Simulation summary

tetragonal GeS2 (I-42d)
functional: HSE06
calculated band-gap energy: 3.8 eV
experimental value: GeS2 (amorphous): optical gap 3.07 eV (298 K, Tauc gap)